ZnWN2 [P63/mmc] was studied in PET-OMat-S (machine-learned potential), where its bulk modulus equals 278 GPa.
Li4Sn2SO5 [Cm] was studied in MACE-MPA-0+D3(BJ) (machine-learned potential), where its bulk modulus equals 54 GPa.
Al1 Cr1 Mo1 V3 [I4/mmm, no. 139] was studied in SevenNet-l3i5 (machine-learned potential), where its bulk modulus equals 209 GPa.
Within DFT (PBEsol), Y4BiTe3 [Cmmm] is found to have a bulk modulus of 66 GPa.
MgCd3S3Se [Cm] was studied in DFT (PBEsol), where its bulk modulus equals 57 GPa.
Within HSE06 hybrid DFT, Co1 P1 Te1 [Pbca, no. 61] is found to have a bulk modulus of 121 GPa.
Within MACE-MPA-0 (machine-learned potential), Al3 Co2 Pt1 [P4/mmm, no. 123] (remark: doubtful: it relaxed to a cell whose proportions differ from the given one's by over 8%) is found to have a bulk modulus of 194 GPa.
Within PET-OMAD-S (machine-learned potential), K2 Pd1 S2 [Pbam, no. 55] is found to have a bulk modulus of 34 GPa.
Within DFT (PBEsol), Ga1 In2 P2 Sb1 [Cm, no. 8] is found to have a bulk modulus of 60 GPa.
Within MACE-MPA-0 (machine-learned potential), As1 O1 P1 Ti6 [Cm, no. 8] is found to have a bulk modulus of 158 GPa.
Within r2SCAN meta-GGA, SrAs2Se2S2 [P1] is found to have a bulk modulus of 21 GPa.
ordered Li2BaAs1.5P0.5 [Amm2, no. 38] was studied in PET-OMAD-S (machine-learned potential), where its bulk modulus equals 41 GPa.
Ni1 Y3 Zn2 [P2/m, no. 10] was studied in DFT (PBEsol), where its bulk modulus equals 75 GPa.
Within DFT (PBEsol), Nb5 Ta6 [C2/m, no. 12] is found to have a bulk modulus of 196 GPa.
Co1 Fe12 Ni3 [Pm-3m, no. 221] was studied in DFT (PBEsol), where its bulk modulus equals 204 GPa.
Within PET-MAD-S 1.6 (machine-learned potential), Mg2 Y3 [P4/mmm, no. 123] is found to have a bulk modulus of 39 GPa.
Within MACE-MPA-0 (machine-learned potential), V2MoCr [Fm-3m] is found to have a bulk modulus of 246 GPa.
Within r2SCAN meta-GGA, Ag1 Hg1 S1 [C2/m, no. 12] is found to have a bulk modulus of 27 GPa.
Within PET-MAD-S 1.6 (machine-learned potential), ordered In0.6Ga0.4P [Imm2, no. 44] is found to have a bulk modulus of 70 GPa.
Ti3WCo2 [P4/mmm] was studied in EAM (force field), where its bulk modulus equals 152 GPa.
Within PET-OMAD-S+D3(BJ) (machine-learned potential), Bi1 Sc1 Te3 [R3m, no. 160] is found to have a bulk modulus of 47 GPa.
Mn4GaAl5 [C2/m] was studied in DFT (PBEsol), where its bulk modulus equals 117 GPa.
Ti5CuNi2 [I4/mmm] was studied in DFT (PBEsol), where its bulk modulus equals 148 GPa.
Co1 Fe4 Mn1 Ni2 Pd2 Pt2 [Pm, no. 6] was studied in MACE-MPA-0 (machine-learned potential), where its bulk modulus equals 169 GPa.
Nb1 O4 Sc1 [C2/m, no. 12] was studied in MACE-MPA-0 (machine-learned potential), where its bulk modulus equals 138 GPa.
Within DFT (PBEsol), SrInClBr2 [P21/m] is found to have a bulk modulus of 14 GPa.
Within PET-OMat-S (machine-learned potential), Fe13 In3 [Amm2, no. 38] is found to have a bulk modulus of 122 GPa.
Within DFT (PBEsol), ordered Mg2Hf0.25Zr0.75Pb [I4/mmm, no. 139] is found to have a bulk modulus of 68 GPa.
Within DFT (PBEsol), F6 Li2 Pb1 [P-31m, no. 162] is found to have a bulk modulus of 56 GPa.
B1 C1 Co5 Ga1 [Imm2, no. 44] was studied in r2SCAN meta-GGA (remark: doubtful), where its bulk modulus equals 202 GPa.
Au4 La5 Ni4 Y1 [P-1, no. 2] was studied in MACE-MPA-0 (machine-learned potential), where its bulk modulus equals 63 GPa.
ordered La2Si0.5Ge0.5Br2 [P2/m, no. 10] was studied in rev-vdW-DF2, where its bulk modulus equals 25 GPa.